Simulation summary

Calculations on gaseous VO(OH)3⁻ (doublet, anion of: trihydroxooxovanadium) with ωB97X-D3(BJ) yield a lowest Hirshfeld spin population on one hydroxo ligand of 0.01 and a highest Hirshfeld spin population on one hydroxo ligand of 0.04.
Calculations on gaseous TiCl(OH)3⁻ (doublet, anion of: chlorotrihydroxotitanium) with ωB97X-D3(BJ) yield a lowest Hirshfeld spin population on one hydroxo ligand of 0.01 and a highest Hirshfeld spin population on one hydroxo ligand of 0.04.
With ωB97X-D3(BJ), we obtain for gaseous VO(OH)3⁺ (doublet, cation of: trihydroxooxovanadium) a lowest Hirshfeld spin population on one hydroxo ligand of 0.00 and a highest Hirshfeld spin population on one hydroxo ligand of 0.93.